First-principles data

At the TASK level, 2H-CuAlO2 (space group P63/mmc) (at 8 GPa) shows a calculated direct gap E$_{g}$,dir of 3.256 eV.
At the MS2 level, AuSiAs (space group No. 160) shows an average volume per atom of 22.2 A^3/atom.